Calculated properties

HfZr2CN2 in P-3m1, B substituting for C, 1 in 4 | r2SCAN | lattice parameter along the a axis 3.272 Å | lattice parameter c 8.013 Å | average distance from the dopant site to its 6 nearest neighbors 2.317 Å | relative variation of the volume per atom 1.022 %